Simulation summary

compound, system, theory, calculated maximum gap around the Fermi energy [eV], calculated HOMO-LUMO energy gap ΔEHL [eV]
Pd2Se3, "neutral Se-on-Pd antisite in a sheet, 20-atom cell", HSE, 1.017, 1.017